Simulation summary

Task: estimate the r²SCAN result for CaY2Pd in P4/mmm (remark: doubtful).
Answer: Fermi velocity averaged over the Fermi surface 3.645 10⁵ m/s

Task: estimate the GGA-PBEsol result for Ca2PtAu in P4/mmm.
Answer: Fermi velocity averaged over the Fermi surface 6.781 10⁵ m/s, isotropic shear modulus μ (Hill approximation) 29.08 GPa, VRH-averaged elastic modulus E 76.13 GPa, second-order elastic constant C11 98.55 GPa, second-order elastic constant C12 52.54 GPa and second-order elastic constant C13 50.86 GPa

Task: estimate the r2SCAN-L result for B2 CaPd (remark: doubtful).
Answer: Fermi velocity averaged over the Fermi surface 6.683 10⁵ m/s

Q: What does LDA give for ScRu2Bi in Fm-3m (remark: doubtful)?
A: The Fermi velocity averaged over the Fermi surface is 2.428 10⁵ m/s.

Q: What does LDA+SOC give for Np in P4/nmm (remark: doubtful)?
A: The Fermi velocity averaged over the Fermi surface is 1.655 10⁵ m/s.

Task: estimate the LDA result for Mn3Ir in Pm-3m (remark: doubtful).
Answer: Fermi velocity averaged over the Fermi surface 3.212 10⁵ m/s

Q: What does GGA-PBEsol give for Nb2RhCo in P4/mmm (remark: doubtful)?
A: The Fermi velocity averaged over the Fermi surface is 3.839 10⁵ m/s.

Task: estimate the GGA-PBEsol result for SnGe in C2/m (remark: doubtful).
Answer: Fermi velocity averaged over the Fermi surface 8.778 10⁵ m/s

Q: What does SOGGA give for rock-salt gadolinium bismuthide (remark: doubtful)?
A: The Fermi velocity averaged over the Fermi surface is 5.013 10⁵ m/s.

Task: estimate the r2SCAN-L result for TaB in Cmcm (remark: doubtful).
Answer: Fermi velocity averaged over the Fermi surface 6.029 10⁵ m/s

Task: estimate the GGA-PBEsol result for Ca2MgAu in P4/mmm.
Answer: Fermi velocity averaged over the Fermi surface 4.758 10⁵ m/s, isotropic shear modulus μ (Hill approximation) 17.99 GPa, VRH-averaged elastic modulus E 45.88 GPa, second-order elastic constant C11 65.28 GPa, second-order elastic constant C12 23.28 GPa and second-order elastic constant C13 27.46 GPa

Q: What does HSE03 give for AgCu3 in P4/mmm (remark: doubtful)?
A: The Fermi velocity averaged over the Fermi surface is 12.40 10⁵ m/s.

Q: What does r²SCAN give for MgSc2Ir in P4/mmm (remark: doubtful)?
A: The Fermi velocity averaged over the Fermi surface is 4.309 10⁵ m/s.

Task: estimate the r2SCAN+rVV10 result for CaPb in P4/mmm (remark: doubtful).
Answer: Fermi velocity averaged over the Fermi surface 10.04 10⁵ m/s

Task: estimate the LDA result for YScAgCu in F-43m (remark: doubtful).
Answer: Fermi velocity averaged over the Fermi surface 3.913 10⁵ m/s

Task: estimate the MS-PBEl result for CdBiSb in P3m1 (remark: doubtful).
Answer: Fermi velocity averaged over the Fermi surface 8.165 10⁵ m/s

Task: estimate the WC result for In2Ge in Fm-3m.
Answer: Fermi velocity averaged over the Fermi surface 8.829 10⁵ m/s

Task: estimate the GGA-PBEsol result for Pd2AsTe in P-6m2 (remark: doubtful).
Answer: Fermi velocity averaged over the Fermi surface 5.865 10⁵ m/s

Q: What does r²SCAN give for CdSb2 in P-3m1 (remark: doubtful)?
A: The Fermi velocity averaged over the Fermi surface is 8.134 10⁵ m/s.

Task: estimate the BLYP result for MgYPt2 in P4/mmm (remark: doubtful).
Answer: Fermi velocity averaged over the Fermi surface 6.403 10⁵ m/s

Q: What does AM05 give for Sr2AgGa in P4/mmm (remark: doubtful)?
A: The Fermi velocity averaged over the Fermi surface is 4.076 10⁵ m/s.

Task: estimate the GGA-PBEsol result for Zr2PdGa in P4/mmm (remark: doubtful).
Answer: Fermi velocity averaged over the Fermi surface 3.921 10⁵ m/s

Task: estimate the r²SCAN result for Sc2FePt in P4/mmm (remark: doubtful).
Answer: Fermi velocity averaged over the Fermi surface 6.976 10⁵ m/s

Task: estimate the SG4 result for La2IrAg in R-3m.
Answer: Fermi velocity averaged over the Fermi surface 4.017 10⁵ m/s

Q: What does GGA-PBEsol give for CaY2Ru in P4/mmm (remark: doubtful)?
A: The Fermi velocity averaged over the Fermi surface is 2.596 10⁵ m/s.

Task: estimate the HSE result for HfZrRuRh in F-43m (remark: doubtful).
Answer: Fermi velocity averaged over the Fermi surface 4.675 10⁵ m/s

Task: estimate the r²SCAN result for SrPd2In in R-3m (remark: doubtful).
Answer: Fermi velocity averaged over the Fermi surface 6.991 10⁵ m/s

Task: estimate the HSE result for RuPt3 in P4/mmm.
Answer: Fermi velocity averaged over the Fermi surface 4.867 10⁵ m/s

Task: estimate the GGA-PBEsol result for L12 MnPd3 in Pm-3m (remark: doubtful).
Answer: Fermi velocity averaged over the Fermi surface 2.844 10⁵ m/s

Task: estimate the GGA-PBEsol result for HfN in P63/mmc (remark: doubtful).
Answer: Fermi velocity averaged over the Fermi surface 5.315 10⁵ m/s

Q: What does HSE give for ZnAl3 in P4/mmm (remark: doubtful)?
A: The Fermi velocity averaged over the Fermi surface is 11.75 10⁵ m/s.

Q: What does HSE03+SOC give for Sr2MgAg in P4/mmm (remark: doubtful)?
A: The Fermi velocity averaged over the Fermi surface is 4.344 10⁵ m/s.